Task: estimate the RPBE result for grain boundary diffusion of Si along the Σ3(112)[1-10] symmetric tilt boundary of fcc Al (remark: the same calculation in r2SCAN missed its lab check).
Answer: migration energy of the Si–vacancy pair on Al sites along [1-10] 0.50 eV, migration energy of the Si–vacancy pair on Al sites along [11-1] 0.58 eV, silicon interstitial or interstitialcy migration barrier in the [1-10] direction 0.35 eV and silicon interstitial or interstitialcy migration barrier in the [11-1] direction 0.78 eV